{"formula": "PtCa2SrBa", "sg": "P4/mmm, #123", "xc": "GGA-PBEsol", "density of states within about 0.2 eV of the Fermi level [states/eV per atom]": 0.740, "shear modulus (Hill average) [GPa]": 13.84, "Young's modulus (Hill average) [GPa]": 35.44, "elastic constant C11 [GPa]": 52.85, "elastic constant C12 [GPa]": 15.02, "elastic constant C13 [GPa]": 12.49}
{"formula": "MoTaCN", "sg": "Pmn21, #31", "case": "lattice fixed to that of TaNbCN", "xc": "GGA-PBEsol", "density of states within about 0.2 eV of the Fermi level [states/eV per atom]": 0.457}